{"formula": "BeS₂Zn", "sg": "P4̄m2", "xc": "PBEsol", "bulk modulus B_0 [GPa]": 88}
{"formula": "Al₃InN₆Sc₂", "sg": "Pm", "xc": "SevenNet-l3i5 (machine-learned potential)", "bulk modulus B_0 [GPa]": 205}
{"formula": "HfFe2Pd9", "sg": "P-3m1", "xc": "PBEsol", "remark": "not the ground state", "bulk modulus B_0 [GPa]": 198}
{"formula": "Ba4AgAu3As2P2", "sg": "Imm2", "xc": "PET-OMat-S (machine-learned potential)", "bulk modulus B_0 [GPa]": 54}
{"formula": "ordered AlP₀.₇₅As₀.₂₅", "sg": "Amm2", "xc": "PET-MAD-S 1.6 (machine-learned potential)", "bulk modulus B_0 [GPa]": 76}
{"formula": "ordered SrSe₀.₂₅Te₀.₇₅", "sg": "Cmmm", "xc": "SevenNet-l3i5 (machine-learned potential)", "bulk modulus B_0 [GPa]": 33}
{"formula": "ordered Hg₀.₂₅Zn₀.₇₅S₀.₅Se₀.₅", "sg": "Pm", "xc": "LDA", "bulk modulus B_0 [GPa]": 73}
{"formula": "AlCl₆Cs₂Li", "sg": "Fm3̄m", "xc": "vdW-DF-cx", "bulk modulus B_0 [GPa]": 29}
{"formula": "AuCu₂La", "sg": "P4/mmm", "xc": "PBEsol", "bulk modulus B_0 [GPa]": 79}
{"formula": "InIrY₂", "sg": "P4/mmm", "xc": "PET-OMAD-S (machine-learned potential)", "bulk modulus B_0 [GPa]": 78}
{"formula": "TlMgInI2Br4", "sg": "C2", "xc": "PBEsol", "bulk modulus B_0 [GPa]": 18}
{"formula": "ordered In₀.₆₂₅Ga₀.₃₇₅Sb", "sg": "I4̄m2", "xc": "PBEsol", "bulk modulus B_0 [GPa]": 45}